In3(PO4)2 [I-43d], (100) facet, top layer a half layer of O, then P, 2 O, 3 In, 2 O, P, 4 O and P by r²SCAN => surface energy 0.83 J/m²
stibioclaudetite (SbAsO3) [P21/c], Te on Sb's site by r2SCAN+rVV10 with HSE06 band edges => transition level above valence band (+1/-1) 2.92 eV, transition level below conduction band (+1/-1) 1.58 eV, transition level above valence band (-1/-3) 3.44 eV, transition level below conduction band (-1/-3) 1.06 eV
ScInSi2O7 [C2/m], configurationally random alloy by HSE => calculated band gap 5.49 eV
ordered Mg0.125Zn0.875Se [F-43m], Zr_Mg, in the growth that favours it most by r2SCAN with HSE06 band edges (remark: further charges may be stable) => formation energy with Fermi level in mid gap 1.16 eV
potassium manganate(VII) [Pnma], (100) facet, top layer KO, then O, from the bulk band edges by r²SCAN => electron affinity 4.84 eV
ZnBeTe2 [Pmn21], Te_i by HSE (remark: further charges may be stable) => transition level above valence band (0/-2) 2.11 eV, transition level below conduction band (0/-2) 0.46 eV
K4BeP2 [R-3m], Cu_Be, in the growth that favours it most by r2SCAN+rVV10 with HSE06 band edges (remark: further charges may be stable) => formation energy with Fermi level at valence band top (charge +1) 0.33 eV, formation energy with Fermi level at valence band top (charge 0) 0.18 eV, formation energy with Fermi level at valence band top (charge -1) 1.71 eV
palladium(II) selenite [P21/m], Li_i by HSE => transition level above valence band (+1/0) 2.41 eV, transition level below conduction band (+1/0) 0.43 eV
Li8N2Te [I41md], N_i by r2SCAN with HSE06 band edges => transition level above valence band (+2/+1) 0.24 eV, transition level below conduction band (+2/+1) 3.15 eV, transition level above valence band (+1/0) 1.51 eV, transition level below conduction band (+1/0) 1.88 eV, transition level above valence band (0/-1) 2.28 eV, transition level below conduction band (0/-1) 1.11 eV
ruthenium ditelluride [C2/m] by r2SCAN+rVV10 => exfoliation energy 25.8 meV/Å², exfoliation energy 100 meV/atom, layer ionisation energy 4.96 eV
MgSi2B12 [Pnma], As on Si's site, site 4c at 0.42 0.25 0.1, in the growth that favours it most by r2SCAN with HSE06 band edges => formation energy with Fermi level in mid gap 0.61 eV
BaZn2(PO4)2 [P21/c], Cl_O, site 4e at 0.44 0.65 0.62 by HSE => transition level above valence band (+1/-1) 3.94 eV, transition level below conduction band (+1/-1) 2.17 eV
ZrSnS3 [Pnma], (101) facet, top layer Sn, then S and S by r2SCAN+rVV10 => calculated gap at face 0.99 eV
CaCu3Co4O12 [Im-3], (110) facet, top layer 2 O, then O by r2SCAN+U => mean surface energy 1.22 J/m², mean tensile surface stress averaged over directions 0.8 N/m
vanadium(IV) oxide(R), (100) facet, top layer O, then V by r²SCAN => work function 6.05 eV; vs measured: VO2 (P21/c): work function 4.81 eV
antifluorite Na2Se [Fm-3m], Ca on Na's site by r2SCAN+rVV10 with HSE06 band edges => transition level above valence band (+1/0) 2.96 eV, transition level below conduction band (+1/0) 0.09 eV
MgGeO3 [Pbca], Sb on Ge's site, site 8c at 0.04 0.73 0.65 by r2SCAN with HSE06 band edges => unpaired electrons (charge +1) 0.00, unpaired electrons (charge 0) 1, unpaired electrons (charge -1) 0.00
thorium nitride iodide [P4/nmm], N_I by DD-RSH-CAM => transition level above valence band (+1/0) 1.78 eV, transition level below conduction band (+1/0) 2.51 eV, transition level above valence band (0/-2) 2.95 eV, transition level below conduction band (0/-2) 1.35 eV
α-aluminium oxide [R-3c], Si_Al–Zr_Al pair by r²SCAN => metastable transition level above valence band (+2/+1) 4.84 eV, metastable transition level above valence band (+1/0) 4.39 eV, metastable transition level above valence band (0/-1) 6.66 eV, metastable transition level above valence band (-1/-2) 6.59 eV
2H-tungsten(IV) selenide, Cl_Se–P_Se pair by HSE => binding energy (positive if they attract) (Fermi level at the valence band's top) 0.36 eV, binding energy (positive if they attract) (Fermi level at mid-gap) 0.50 eV, binding energy (positive if they attract) (Fermi level at the conduction band's bottom) 0.31 eV, binding energy (positive if they attract) (between neutral defects) 1.61 eV
zinc blende cadmium(II) selenide [F-43m], Se_i, in the growth that favours it most by r2SCAN+rVV10 with HSE06 band edges => formation energy with Fermi level at valence band top (charge +2) 1.08 eV, formation energy with Fermi level at valence band top (charge +1) 1.08 eV, formation energy with Fermi level at valence band top (charge 0) 1.48 eV
SrAu3In3 [Pmmn], (010) facet, top layer a half layer of SrAuIn, then In by r²SCAN => tensile surface stress averaged over directions 0.7 N/m
beta-gallia, F_O–Sn_Ga pair by HSE (remark: shallow levels aren't counted) => highest stable charge 2 e, lowest stable charge 0 e
CuInSiS4 [I-4], (112) facet, top layer S, then CuInSi, from the bulk band edges by HSE => ionization energy 6.67 eV
barite (barium sulphate), (210) facet, top layer O, then O and BaSO2 by r²SCAN => filled surface states above valence top 0.56 eV, empty surface states below conduction bottom 0.25 eV, tensile surface stress averaged over directions 1.0 N/m
4H-carborundum [P63mc], Al_Si–Mg_Si pair by HSE (remark: at or just beyond a band edge in HSE06) => transition level above valence band (+1/0) -0.09 eV, transition level below conduction band (+1/0) 3.23 eV
Y4Zr3O12 [P-1], Zr_Y, site 2i at 0.39 0.7 0.87 by r2SCAN with HSE06 band edges (remark: further charges may be stable) => zero phonon line (hole capture at charge 0) 5.02 eV, relaxation energy (hole capture at charge 0) 0.99 eV, mean phonon energy (hole capture at charge 0) 64 meV, lower bound on the Huang Rhys factor (hole capture at charge 0) 15.5, classical barrier to nonradiative capture (hole capture at charge 0) 4.10 eV, emission peak if radiative (hole capture at charge 0) 4.03 eV
LaCOB [Cm], V_O, site 2a at 0.17 0 0.08 by r2SCAN with HSE06 band edges => zero phonon line (electron capture at charge +2) 3.17 eV, relaxation energy (electron capture at charge +2) 1.09 eV, mean phonon energy (electron capture at charge +2) 51 meV, lower bound on the Huang Rhys factor (electron capture at charge +2) 21.3, classical barrier to nonradiative capture (electron capture at charge +2) 0.98 eV, emission peak if radiative (electron capture at charge +2) 2.08 eV
C10H12Br4N2Pb [C2/m], (010) surface, ending in half a plane of Br over 4 H by r2SCAN+rVV10 => surface energy 0.24 J/m²
BaLa2O4 [Pnma], (100) surface, ending in half a plane of Ba over O, from the bulk band edges by HSE => electron affinity -0.27 eV
CuMg2GaSe4 [I-42m], Li_Mg by r2SCAN with HSE06 band edges (remark: further charges may be stable) => zero phonon line (electron capture at charge 0) 1.72 eV
Ce3Tl5 [Cmcm], (111) facet, top layer Ce, then Ce and 3 Tl by r²SCAN => work function 3.10 eV